* H⁻ formation from gaseous Nb(O)H by electron-induced ion-pair dissociation, leaving NbO⁺: CCSD(T)//ωB97X-D3(BJ) (remark: not checked against measurements; some of this molecule's thresholds have a large triples correction) thermochemical threshold at 0 K 9.16 eV